According to r2SCAN meta-GGA, Mg₂Cd₂Zn₂Te₅S in #5 has a mean Te-site bond distance (CN = 4) of 2.762 Å.

According to DFT-LDA, AuPbAs in #160 (remark: doubtful: the gap is so narrow that the bands may be crossed or inverted) has a theoretical Eg^dir of 0.516 eV.